With DFT (r2SCAN), we obtain for Cd7S6Te [#166] an electronic DOS in a window of about ±0.4 eV centered on the Fermi energy of 0.092 states/eV per atom. Calculations on TiAg [R-3m] with DFT-PBEsol yield an electronic DOS in a window of about ±0.4 eV centered on the Fermi energy of 1.191 states/eV per atom. With r²SCAN+SOC, we obtain for TaTiSi4 [#13] (+0.75% biaxial strain in the (100) plane) an electronic DOS in a window of about ±0.4 eV centered on the Fermi energy of 0.277 states/eV per atom. With DFT (r2SCAN), we obtain for Ga9SnBi2 [#123] an electronic DOS in a window of about ±0.4 eV centered on the Fermi energy of 0.412 states/eV per atom. Calculations on USn3 [#123] with DFT (r2SCAN) yield an electronic DOS in a window of about ±0.4 eV centered on the Fermi energy of 0.679 states/eV per atom and a largest local spin magnetic moment μ_spin of 2.399 μ_B. With DFT (r2SCAN), we obtain for CoFeBi2O8 [#65] (at 3 GPa) an electronic DOS in a window of about ±0.4 eV centered on the Fermi energy of 0.202 states/eV per atom, a spin polarization near E_F of -11.06 % and a largest local spin magnetic moment μ_spin of 2.198 μ_B. With DFT (r2SCAN), we obtain for Ti4InO3 [#194] (on the lattice of Ti4InN3) an electronic DOS in a window of about ±0.4 eV centered on the Fermi energy of 0.574 states/eV per atom, a Voigt–Reuss–Hill shear modulus of 82.77 GPa, a VRH Young's modulus of 216.9 GPa, an elastic tensor component C11 of 267.8 GPa, an elastic tensor component C12 of 134.0 GPa and an elastic tensor component C13 of 158.2 GPa. With GFN1-xTB (tight binding), we obtain for TaWMo2Se8 [P-6m2] (+3% biaxial strain in the (0001) plane, other dimensions held) (remark: doubtful: it relaxed to a cell whose proportions differ from the given one's by over 8%) an electronic DOS in a window of about ±0.4 eV centered on the Fermi energy of 0.354 states/eV per atom, a ΔE vs. the undeformed cell of 17.96 meV per atom and a mean in-plane normal stress in the tension-positive convention of 4.654 GPa. Calculations on Mg8Ag6AlIn [#139] with TM yield an electronic DOS in a window of about ±0.4 eV centered on the Fermi energy of 0.302 states/eV per atom. With DFT (r2SCAN), we obtain for VFeAu4 [#65] an electronic DOS in a window of about ±0.4 eV centered on the Fermi energy of 0.637 states/eV per atom, a spin polarization near E_F of 22.15 % and a largest local spin magnetic moment μ_spin of 3.325 μ_B. Calculations on W2Ti2STe7 [#156] with r²SCAN+rVV10 yield an electronic DOS in a window of about ±0.4 eV centered on the Fermi energy of 0.328 states/eV per atom. Calculations on Ta6O [#12] (at 3 GPa) with DFT-PBEsol yield an electronic DOS in a window of about ±0.4 eV centered on the Fermi energy of 0.653 states/eV per atom.